Calculated properties

Calculations on the reaction Si-O + H2O → Si-OH + H-O of one molecule with one Si-O bond in Al2SiO5 in the amorphous state (at one 1.61 Å bond picked for a low product, with the attacked Si bonded to 4 O, and the leaving O to 1 Si and 1 Al at an angle of 113° to the bond) with PBE0-D3(BJ) on r²SCAN+rVV10 geometries (remark: barely checked against measurements; a learned potential made the glass; other bonds change too; probably about 0.2 eV too low, to judge by coupled cluster on molecules; the search is unsure in glasses with a metal; the highest of 2 saddles; a higher saddle may lie on the way) yield a transition-state energy (relative to the free gas and the empty glass) of 0.41 eV. Calculations on S_Se defect in a free-standing 2H-MoSe2 monolayer with r²SCAN+rVV10 yield a most stable charge with Fermi level in mid gap of 0.00 e. Calculations on Lu_{Al} in cubic LuAl3 (space group Pm-3m) with PBEsol + dilute-defect thermodynamics with r²SCAN vibrations (remark: not checked against measurements) yield a log10 of the equilibrium concentration per lattice site at 400 °C (stoichiometric crystal) of -13.2, a log10 of the equilibrium concentration per lattice site at 400 °C (0.2 at.% excess Al) of -22.0 and a log10 of the equilibrium concentration per lattice site at 400 °C (0.2 at.% excess Lu) of -2.7. Calculations on C_{Si} in 3C-SiC (space group F-43m) (in its lowest form at each charge) with HSE06 (remark: not checked against measurements) yield an isotropic principal value of the elastic dipole (positive if it expands the crystal) (charge 0) of -14.5 eV. Calculations on F⁻ production by DEA to gas-phase MoF5(OH) with MoF4(OH) as the neutral fragment with PBE0-D3(BJ)//ωB97X-D3(BJ) (remark: not checked against measurements) yield a thermochemical threshold energy at 0 K of 0.17 eV. With CCSD(T)//ωB97X-D3(BJ), we obtain for the gas-phase bond fission of NiHBr yielding NiBr + H (remark: not checked against measurements) a bond dissociation energy at 0 K of 2.31 eV. With r²SCAN-D4/SMD//B3LYP-D4, we obtain for H2SO4-facilitated water attack on cluster-modeled SiO2 (Si(OSiH3)(OH)2-OSiH3) with Si-O bond rupture in an aqueous medium (3 further explicit waters, etchant at 1 mol/L, its parts already together, associative path) (remark: this method missed its lab check) a Gibbs energy of the product complex relative to the separated reactants (25 °C) of 35.3 kJ/mol. With PBEsol ΔSCF on HSE06 geometries, we obtain for a Si atom (bonded to 3 O at 1.63 to 1.65 Å and 1 Si at 2.41 Å; 1.3 Å from the defect's centre; 2.7 Å into the amorphous SiO2 from the Si/SiO2 interface at the channel's upper face) at an O vacancy (charge 0; 2.7 Å into the amorphous SiO2 from the SiO2/HfO2 interface nearest the channel's upper face) in a stack of (001) silicon with HfO2 over an interlayer of SiO2 (remark: atoms' shifts narrowly missed their lab check; one small model of the interface; the frozen core made Si's shifts 12% too large in test molecules; includes this model's interface dipole) a core-level Si 2p binding-energy shift (relative to the mean line inside the Si without the defect) of 2.89 eV, an initial-state part of the Si 2p shift (relative to the mean line inside the Si without the defect) of 1.38 eV and a final-state (screening) part of the Si 2p shift (relative to the mean line inside the Si without the defect) of 1.51 eV. With ωB97M-V/C-PCM//B3LYP-D4, we obtain for the reaction H2O + [SiH2(OH)(BH3)]⁻ → SiH2(OH)2 + [BH4]⁻ in aqueous solution (undissociated molecules at 1 mol/L in pure water, no explicit solvent) (remark: checked against only a few measurements) a Gibbs energy of reaction at 25 °C of -100.9 kJ/mol. Calculations on the initial uptake of MoO2Br2 after the inhibitor butanethiol (100 Pa; a layer with a one-molecule gap in each cell wherever it stays) on uncovered TiN(100) compared with amorphous SiO2 having an OH density of 4.1 nm⁻² (precursor at 10 Pa) with transition-state theory on optB88-vdW//r²SCAN+rVV10 (no better than guessing on published processes) (remark: r2SCAN+rVV10 missed its lab check on sticking probabilities; first steps on ideal surfaces, not a film's selectivity; one patch of a glass that a learned potential made; the limits are for a further step that takes 1 s or no time; the slab has a lower form; this approach missed its lab check on selectivity; uptake on TiN(100) is rough) yield a lower limit of log10 of the uptake rate on TiN(100) over that on SiO2 (250 °C) of -3.7, a lower limit of log10 of the uptake rate on TiN(100) over that on SiO2 (400 °C) of -2.8, a lower limit of log10 of the uptake rate on TiN(100) over that on SiO2 (550 °C) of -2.8, a upper limit of log10 of the uptake rate on TiN(100) over that on SiO2 (250 °C) of -0.8, a upper limit of log10 of the uptake rate on TiN(100) over that on SiO2 (400 °C) of -0.6 and a upper limit of log10 of the uptake rate on TiN(100) over that on SiO2 (550 °C) of -1.0. Calculations on a free pair of neutral nitrogen and gallium atoms (lowest electronic state found, relative to the separate atoms) with scalar-relativistic MP2 (remark: not checked against measurements) yield an interaction energy (0.9 Å apart) of 49.01 eV, an interaction energy (1 Å apart) of 29.01 eV, an interaction energy (1.1 Å apart) of 16.26 eV, an interaction energy (1.2 Å apart) of 8.274 eV, an interaction energy (1.3 Å apart) of 3.488 eV and an interaction energy (1.4 Å apart) of 1.882 eV. With r²SCAN+rVV10, we obtain for layered hexagonal Al0.75Sc0.25N (layers constrained to be planar) doped with 6.25% Ca on the cation sublattice and charge-compensated by 2.08% vacancies on the N sublattice (stress-free, one quasi-random Al33Sc12Ca3N47 cell) (remark: not checked against measurements) an energy relative to the wurtzite phase of 83.5 meV per formula unit. With r²SCAN, we obtain for an ordered alloy with Si substituting for 1 of 8 Ge atoms in Ge (space group Fd-3m) (neutral Ge7Si cell of symmetry P-43m, in tension along [111], other stresses relaxed) a volume change (at 15% tensile strain) of 12.3 %, a volume change (at 17.5% tensile strain) of 14.5 %, a volume change (at 20% tensile strain) of 16.5 % and a volume change (at 22.5% tensile strain) of 19.1 %. With transition-state theory on r²SCAN+rVV10, we obtain for the reaction O-H* + O-MoCl4* → (O)2MoCl3* + HCl (later ligand exchange; following O-H* + MoCl5 → O-MoCl4* + HCl; the grafted Mo is bonded to one O and one OH of the surface) on amorphous SiO2 with 4.1 OH per nm² (1.45 nm² cell) (remark: this method missed its lab check on barriers; a higher saddle may lie on the way; one patch of a glass that a learned potential made; the products lie above the transition state) a log10 of the rate constant of crossing the barrier in s⁻¹ (100 °C) of 6.3, a log10 of the rate constant of crossing the barrier in s⁻¹ (200 °C) of 7.5, a log10 of the rate constant of crossing the barrier in s⁻¹ (300 °C) of 8.3 and a log10 of the rate constant of crossing the barrier in s⁻¹ (400 °C) of 8.8. Calculations on the gas-phase bond fission of SiHCl yielding SiH + Cl with ωB97M-V//ωB97X-D3(BJ) (remark: not checked against measurements) yield a bond dissociation energy at 0 K of 4.51 eV. Calculations on an O atom (bonded to 2 In and 1 Zn; 3.51 Å from the defect) at an O vacancy (charge 0; the missing O was bonded to 3 In and 1 Zn; nearest metals Zn at 1.8 Å, In at 2.1 Å, In at 2.6 Å, In at 2.7 Å and Ga at 3.1 Å) in amorphous In-Ga-Zn oxide (In:Ga:Zn = 4:2:3) with HSE06 on r²SCAN geometries (remark: such values missed their lab check; a learned potential made the glass) yield a quadrupole coupling C_Q of ¹⁷O of 2.42 MHz. Calculations on underdense amorphous InGaZnO4 of density 5.24 g/cm³ (defect-free) with r²SCAN ΔSCF (remark: such values missed their lab check; a learned potential made the glass) yield a change in the mean binding-energy difference O 1s less Ga 2p (relative to crystalline β-Ga2O3, mean over 8 quenched samples) of -0.23 eV, a change in the mean binding-energy difference O 1s less Ga 2p (relative to crystalline β-Ga2O3, lowest of 8 quenched samples) of -0.27 eV, a change in the mean binding-energy difference O 1s less Ga 2p (relative to crystalline β-Ga2O3, highest of 8 quenched samples) of -0.14 eV, a scatter (1σ) of the change in the mean binding-energy difference O 1s less Ga 2p (over 8 quenched samples) of 0.05 eV, a change in the mean binding-energy difference O 1s less In 3d (relative to crystalline In2O3, mean over 8 quenched samples) of 0.16 eV and a change in the mean binding-energy difference O 1s less In 3d (relative to crystalline In2O3, lowest of 8 quenched samples) of 0.03 eV. Calculations on a single Hf vacancy at the mixed Hf/Si-terminated HfSi(001) surface (FeB type) (ideal cut, lowest-energy termination) with r²SCAN (remark: not checked against measurements; a lower path may exist; uses lower magnetic states in which it wasn't relaxed; this ideal face wouldn't be stable in equilibrium) yield a Vineyard attempt frequency (across [010]) of 27 THz and a magnitude of the saddle's imaginary frequency (across [010]) of 2.1 THz. With r²SCAN + Boltzmann transport with a constant relaxation time, we obtain for TaPt2 (space group Cmcm) (r2SCAN structure, axes c < b < a) (remark: this method missed its lab check on Hall coefficients for a constant mean free path) an ordinary weak-field Hall coefficient at 295 K (negative if electron-like) (field along a) of 2.74 ×10⁻¹⁰ m³/C, an ordinary weak-field Hall coefficient at 295 K (negative if electron-like) (field along b) of 1.35 ×10⁻¹⁰ m³/C, an ordinary weak-field Hall coefficient at 295 K (negative if electron-like) (field along c) of 2.79 ×10⁻¹⁰ m³/C and an ordinary weak-field Hall coefficient at 295 K (negative if electron-like) (averaged over directions) of 2.29 ×10⁻¹⁰ m³/C. Calculations on the gas-phase reaction Al(CH3)3 + Si(OCH3)(OSiH3)3 → Al(CH3O)(CH3)2 + Si(CH3)(OSiH3)3 (second reactant: a molecular model of a methoxy group; surface modeled: silica) with r²SCAN-D4//ωB97X-D3(BJ) (remark: not checked against measurements) yield a reaction enthalpy at 298 K of -35.5 kJ/mol. Calculations on the reaction Ru(chd)(CO)3(g) + SiCl4(g) + H2(g) → RuSi(s) + C6H6(g) + 3 CO(g) + 4 HCl(g) (chd: 1,3-cyclohexadiene) with ωB97M(2) with measured sublimation enthalpies and rev-vdW-DF2's formation energy of the solid (remark: the same calculation in ωB97M-V missed its lab check) yield a reaction enthalpy at 298 K of 3.76 eV. Calculations on a surface Hf atom (bonded to 6 O, and to N of the adsorbate; 0.8 Å below the adsorbate-free surface's top heavy atom; one of 2 alike) beside intact adsorbed HfCp(NMe2)3 on bare (-111) surface of monoclinic HfO2 (coverage 0.76 per nm²) with HSE06 ΔSCF on r²SCAN+rVV10 geometries (remark: its lab check passed, but had no case like this; less sure for a transition metal in a compound) yield a core-level Hf 4f7/2 binding-energy shift (relative to the substrate's own line) of -0.24 eV. With CCSD(T)//PBE0-D3(BJ), we obtain for the gas-phase reaction Al(dmap)Cl2 → Al(dmap)Cl + Cl (dmap: 1-dimethylamino-2-propoxide) (remark: not checked against measurements) a reaction enthalpy at 298 K of 522.2 kJ/mol. With r²SCAN, we obtain for the Σ5 (210)[001] symmetric tilt grain boundary in diamond-cubic Si (remark: from thin grains and few k-points, so it can be tenths of an eV off) a calculated band gap of 0.92 eV. With RPBE, we obtain for the H–vacancy complex in cubic Ni (space group Fm-3m) (ferromagnetic, H next to 5 Ni) a Bader charge of H of -0.19 e, a Bader volume of H of 3.6 Å³, a magnetic moment of H of 0.00 μB and a change in total magnetic moment from the perfect crystal of -1.2 μB. Calculations on hexagonal Ru (space group P6_3/mmc) (under a constant hydrostatic pressure of 4 GPa, in shear on (0001) along [1-100], other stresses relaxed, stress and strain counted from the hydrostatic state) with r²SCAN yield a volume change (at 1.4% shear strain) of 0.0 %, a volume change (at 3.5% shear strain) of 0.1 %, a volume change (at 7% shear strain) of 0.3 %, a volume change (at 10.5% shear strain) of 0.6 %, a volume change (at 12.2% shear strain) of 0.8 % and a volume change (at 14% shear strain) of 1.0 %. Calculations on the fragmentation of surface-bound SiH3N(C(CH3)(NCH3))(CH3) into SiH3 and N,N'-dimethylacetamidinate (Me-amd) adsorbates on δ-Ni2Si(100) with nickel termination (lattice constants b < a < c) (Me-amd: N,N'-dimethylacetamidinate) with harmonic transition-state theory on RPBE//rev-vdW-DF2 (remark: it probably has a faster way to split; only an estimate, as no saddle converged) yield a log10 of the forward rate constant in s⁻¹ (200 °C) of 3.7, a log10 of the forward rate constant in s⁻¹ (300 °C) of 5.3, a log10 of the forward rate constant in s⁻¹ (400 °C) of 6.4, a log10 of the backward rate constant in s⁻¹ (300 °C, per site at unit coverages) of 3.2 and a log10 of the reaction probability per collision from the gas (300 °C) of -1.9. Calculations on an isolated pair of neutral Cu and Ag atoms (lowest electronic state found) with scalar-relativistic r²SCAN yield a highest occupied orbital energy (2.2 Å apart) of -4.92 eV. With r²SCAN-D4//ωB97X-D3(BJ), we obtain for the gas-phase dissociative electron attachment e⁻ + TaO(NH2)2 → TaO(NH2)⁻ + NH2 (remark: not checked against measurements) a thermochemical threshold energy at 0 K of 3.69 eV. With B3LYP-D4/C-PCM, we obtain for the second transition state of attack by aqueous HF with H3O⁺ on the SiO2 model cluster Si(OH)3-OSiF3 (Si–O cleavage pathway) (3 further explicit waters, etchant at 1 mol/L, its parts already together, associative path; at this point: Si-O breaks and H transfer) a Si-O distance (bond to the leaving group) of 2.128 Å and a magnitude of the imaginary frequency of 78 cm-1. With LC-ωPBE-D3(BJ)/SMD//B3LYP-D4 with no outer waters, we obtain for the aqueous equilibrium [WO3(OH)]⁻ + C2H5NO2 ⇌ [WO2(C2H4NO2)(OH)2]⁻ (ligand, in any protonation state: glycinate) (remark: not checked against measurements, and ωB97M-V/SMD's mean absolute error on binding constants is 8.1 log units) a log10 of the equilibrium constant at 25 °C of 3.5. With HSE06 (partly with r²SCAN force constants) + T-matrix and Boltzmann transport, we obtain for H_{i} in zinc blende GeSi (ordered model, charge -1, no free-carrier scattering, 1e20 defects/cm³) (remark: the same calculation in r2SCAN missed its lab check on dopants that give free carriers; from a small supercell, whose images affect the defect strongly; the real, disordered material conducts heat much less well) a lattice thermal conductivity at 300 K (free paths limited by boundaries to 20 nm) of 9.25 W/(m K), a lattice thermal conductivity at 300 K (free paths limited by boundaries to 100 nm) of 21.9 W/(m K) and a lattice thermal conductivity at 300 K (free paths limited by boundaries to 1000 nm) of 46.7 W/(m K).